Calculated properties

Compound & Space group & Functional & Result \\
\hline
MgZn3O4 & Pmn21 & the study of doping limits (r²SCAN+rVV10, against HSE06's band edges) & p-type pinning level E_pin − E_VBM 0.07 eV; n-type doping limit below the conduction band minimum -1.43 eV \\
BiO6Y3 & Ia-3 & the study of doping limits (r²SCAN, against HSE06's band edges) & p-type pinning level E_pin − E_VBM 0.25 eV; n-type doping limit below the conduction band minimum 1.71 eV \\
orthorhombic BiSbSe3 & Pnma & the study of doping limits (r²SCAN+rVV10, against HSE06's band edges) & p-type pinning level E_pin − E_VBM 0.21 eV; n-type doping limit below the conduction band minimum 0.06 eV \\
Rb2O2 (dirubidium peroxide) & Immm & the study of doping limits (r²SCAN, against HSE06's band edges) & p-type pinning level E_pin − E_VBM -0.56 eV; n-type doping limit below the conduction band minimum 1.04 eV \\
BN (boron nitride) & P63/mmc & the study of doping limits (r²SCAN+rVV10, against HSE06's band edges) & p-type pinning level E_pin − E_VBM -1.19 eV \\
Ca3Sb2Br6 & R-3m & the study of doping limits (r²SCAN+rVV10, against HSE06's band edges) & p-type pinning level E_pin − E_VBM -0.76 eV; n-type doping limit below the conduction band minimum 0.19 eV \\
CdO6Sn2Zn & R-3 & the study of doping limits (r²SCAN, against HSE06's band edges) & p-type pinning level E_pin − E_VBM 2.02 eV; n-type doping limit below the conduction band minimum -1.01 eV \\
Ba2Be2O3Te & R32 & the study of doping limits (r²SCAN, against HSE06's band edges) & p-type pinning level E_pin − E_VBM 0.21 eV \\
γ-indium(II) selenide & - & the study of doping limits (r²SCAN+rVV10, against HSE06's band edges) & p-type pinning level E_pin − E_VBM -0.38 eV; n-type doping limit below the conduction band minimum -0.69 eV \\
galena (PbS) & Fm-3m & the study of doping limits (r²SCAN+rVV10, against HSE06's band edges) & p-type pinning level E_pin − E_VBM -0.63 eV; n-type doping limit below the conduction band minimum -0.24 eV \\
K2NbO6Ta & Amm2 & the study of doping limits (r²SCAN, against HSE06's band edges) & p-type pinning level E_pin − E_VBM 1.09 eV; n-type doping limit below the conduction band minimum -0.97 eV \\
Br2Ga2GeSe2 & R-3m & the study of doping limits (r²SCAN+rVV10, against HSE06's band edges) & p-type pinning level E_pin − E_VBM 0.07 eV \\
Mg2Mo3O8 & P63mc & the study of doping limits (r²SCAN, against HSE06's band edges) & p-type pinning level E_pin − E_VBM 0.56 eV; n-type doping limit below the conduction band minimum -0.32 eV \\
ZnTiN2 (zinc titanium nitride) & Pm & the study of doping limits (r²SCAN+rVV10, against HSE06's band edges) & p-type pinning level E_pin − E_VBM 1.05 eV; n-type doping limit below the conduction band minimum 1.26 eV; lesser of the p-type doping limit above EV and the n-type doping limit below EC 1.05 eV \\
MgS3TeZn3 & P3m1 & the study of doping limits (r²SCAN+rVV10, against HSE06's band edges) & p-type pinning level E_pin − E_VBM -1.14 eV; n-type doping limit below the conduction band minimum -0.04 eV \\
RbSmS2 & R-3m & the study of doping limits (r²SCAN, against HSE06's band edges) & p-type pinning level E_pin − E_VBM 0.19 eV; n-type doping limit below the conduction band minimum -0.73 eV \\